Calculated properties

At the GGA-PBEsol level, neutral V_Si (site 2 of 3) in orthorhombic GeSi3O8 (Pmmm) (36-atom supercell, elemental reference states) shows a defect formation enthalpy ΔHf of 14.2 eV. According to GGA-PBEsol, the (001) surface of tetragonal lithium metaaluminate (P4_12_12) (t_film = 4.7 Å) has an EA of 2.6 eV.